Simulation summary

transition-state theory on ωB97M-V//r2SCAN+rVV10 run on OH-terminated amorphous HfO₂ (6.7 OH nm⁻²), reaction Hf(NMe2)4 → HfC8H24N4(H)* (in which the surface's O-H bond parts, with what it took from the surface in brackets; Hf(NMe2)4 = tetrakis(dimethylamido)hafnium) at a full inhibitor layer of isopropanol (bound by iPrOH + OH* → C3H7O* + H2O; 5.0 per nm²), less one molecule per cell,, supercell area 1.19 nm², p_gas = 10 Pa (remark: not checked against measurements; one patch of a glass that a learned potential made; with estimated vibrations) finished: Arrhenius activation energy of the reaction from the adsorbed state (250 °C) = 1.03 eV, log10 of the rate constant of the reaction from the adsorbed state in s⁻¹ (250 °C) = 0.0, log10 of the forward rate per site in s⁻¹, ignoring the reverse reaction (250 °C) = -10.2
transition-state theory on optB88-vdW//r2SCAN+rVV10 run on clean (111) facet of Cu, reaction Hf(NMe2)4 → C8H23HfN4* + H* (by C-H scission; Hf(NMe2)4 = tetrakis(dimethylamido)hafnium) at a full inhibitor layer of 1,3-diisopropylimidazol-2-ylidene (bound by IiPr → IiPr*; 1.3 per nm²), supercell area 1.48 nm², p_gas = 10 Pa (remark: not checked against measurements; with estimated vibrations) finished: Arrhenius activation energy of the reaction from the adsorbed state (250 °C) = 1.55 eV, log10 of the rate constant of the reaction from the adsorbed state in s⁻¹ (250 °C) = -5.1, log10 of the reverse rate constant in s⁻¹ (250 °C) = 10.9, log10 of the reaction probability per collision (250 °C) = -14.3